First-principles data

## tetragonal ordered InSb₀.₇₅As₀.₂₅ [I4̄2m, No. 121]
PET-MAD-S 1.6 (machine-learned potential) results
remark: doubtful: the cell and its end members may not have kept one structure
energy of mixing from InSb and InAs in the I-4m2 structure: 2.148 meV/atom